Computed values

According to r2SCAN+rVV10//rev-vdW-DF2, the reaction [CH3][N]1[Si]2[N]([CH3])[C]12[CH3]* → cyclo[C(CH3)(NCH3)N(CH3)Si]* on Ru(10-11) (remark: the same calculation in rev-vdW-DF2 missed its lab check; a bond is so stretched that an adsorbate may be little more than its pieces; further bonds break past the saddle) has an activation barrier relative to the adsorbed reactant of 0.30 eV.